{"formula": "gaseous MnCp(C2Me2)(CO)⁻", "case": "anion of: (2-butyne)(carbonyl)(cyclopentadienyl)manganese", "xc": "ωB97M-V//ωB97X-D3(BJ)", "remark": "a ground state's spin is unsure; spin-contaminated", "spin multiplicity of the lowest electronic state": 4}
{"formula": "gaseous Cu((CH3)3CNH)(acac)", "case": "acac: acetylacetonate", "xc": "ωB97M-V//ωB97X-D3(BJ)", "spin multiplicity M of the ground electronic state": 2}